Simulation summary

Compound & Space group & Case & Theory & M_tot per cell [μB] & Largest atomic spin magnetic moment [μB] \\
\hline
NiCl2 & P63mc & Sb substituting for Ni, 1 in 18 & vdW-DF-cx+U & 33 & 1.661 \\